Simulation summary

With r²SCAN, we obtain for Y6CP2Te3 (C2/m) a reflectance (450 nm) of 31 %, a reflectance (550 nm) of 34 %, a reflectance (633 nm) of 32 % and a reflectance (650 nm) of 32 %.
Calculations on Th3P4-type Nd3S4 with r²SCAN yield a reflectance (450 nm) of 21 %, a reflectance (550 nm) of 17 %, a reflectance (633 nm) of 19 % and a reflectance (650 nm) of 20 %.
Calculations on bcc iron with r²SCAN yield a reflectance (450 nm) of 48 %, a reflectance (550 nm) of 51 %, a reflectance (633 nm) of 52 % and a reflectance (650 nm) of 53 %.
Calculations on Ni2HfSn (P63/mmc) with r²SCAN yield a reflectance (450 nm) of 45 %, a reflectance (550 nm) of 44 %, a reflectance (633 nm) of 45 % and a reflectance (650 nm) of 45 %.